First-principles data

r2SCAN meta-GGA predicts that trigonal HfTiO [P3m1, #156] has a ΔH<sub>f</sub> of -1.87 eV per atom.

DFT (PBEsol) gives rhombohedral K<sub>3</sub>NbSeTe<sub>3</sub> [R3m, #160] a ΔH<sub>f</sub> of -0.81 eV per atom.

SCAN predicts that Hf3TiC4 [P4/mmm] has a ΔH<sub>f</sub> of -1.05 eV per atom.

As measured, Y6WO12 (R-3) has a formation enthalpy of -6694 kJ/mol. r2SCAN+D3(BJ) predicts that rhombohedral Y<sub>6</sub>WO<sub>12</sub> [R-3, #148] has a ΔH<sub>f</sub> of -3.68 eV per atom.